Computed values

- C (Fd-3m), Y on C's site, charge -1: PBEsol (partly with r2SCAN force constants) + T-matrix (remark: not checked against measurements; from a small supercell, whose images affect the defect strongly) lowest frequency of resonant phonon scattering, identified from phase shifts, sharp or broad 3.5 THz
- wurtzite aluminum nitride, aluminum-site nickel, charge -2, 1 unpaired electron: HSE06 (partly with r2SCAN force constants) + T-matrix (remark: not checked against measurements; the defect's scattering is probably a little low; a charged defect's resonance can depend on the cell's size; leaves out scattering by the defect's spin or reorientation; rough, as an atom is too loosely held to be harmonic) lowest frequency of resonant phonon scattering, identified from phase shifts, sharp or broad 1.3 THz